Simulation summary

Calculations on Mn₂Ni₃Y [P6/mmm] with GGA-PBEsol yield a transverse sound velocity v_t of the polycrystalline aggregate of 3.171 km s⁻¹ and a Debye temperature from elastic wave velocities of 435.2 K.
Calculations on Mo₆NiRh [Pm3̄] with MACE-MPA-0 (machine-learned potential) (remark: without LO-TO splitting) yield an ω_max(Γ) of 190 1/cm.